Calculated properties

We ran r²SCAN on Mn3CoSi4 (R3) and found that its redness minus yellowness (a* − b*) is -3.2. When Sc11Ni4Al9 (Cmmm, #65) is calculated with r²SCAN, the redness minus yellowness (a* − b*) is 0.5. We ran r²SCAN on YZr3Ir2 (Fd-3m) and found that its redness minus yellowness (a* − b*) is 0.9. When La3Mg4Si4 (Immm, #71) is calculated with r²SCAN, the redness minus yellowness (a* − b*) is 6.1. We ran r²SCAN on ZrTiC (C2/m, #12) and found that its redness minus yellowness (a* − b*) is -3.3. When LaCuSi (P63/mmc) (wavelength: 633, thickness: 10) is calculated with GGA-PBEsol, the redness minus yellowness (a* − b*) is 4.3. When Ac3SnSe2 (C2/c, #15) is calculated with r2SCAN+rVV10, the redness minus yellowness (a* − b*) is 0.8. We ran r²SCAN on Sc2ZnN (P63/mmc) and found that its redness minus yellowness (a* − b*) is 10.2. When V7W (R-3m) is calculated with r²SCAN, the redness minus yellowness (a* − b*) is -2.6. We ran r²SCAN on ScHfZr4Ge4 (P4/m, #83) and found that its redness minus yellowness (a* − b*) is -3.2. We ran r²SCAN on Sc2In2S (R-3m) and found that its redness minus yellowness (a* − b*) is -8.9. When Mg2ZrIn4 (I4/mmm, #139) is calculated with r²SCAN, the redness minus yellowness (a* − b*) is 0.9. When Hf2Ge (I4/mcm, #140) is calculated with r²SCAN, the redness minus yellowness (a* − b*) is 0.2. We ran r²SCAN on Zr2S (Pnnm, #58) and found that its redness minus yellowness (a* − b*) is -2.8. We ran r²SCAN on NpBi3 (Pm-3m, #221) and found that its redness minus yellowness (a* − b*) is -4.0. When Fe6Al2C (P4/mmm, #123) is calculated with r²SCAN, the redness minus yellowness (a* − b*) is -5.5.